First-principles data

At the HSE06+D3(BJ) level, VSn3S7Se (P3m1) (under biaxial strain of -3% in the (0001) plane) shows a largest spin moment on one atom of 1.147 μB.
At the DFT-HSE06 level, TlMnOSe (P4/nmm) shows a largest spin moment on one atom of 4.292 μB.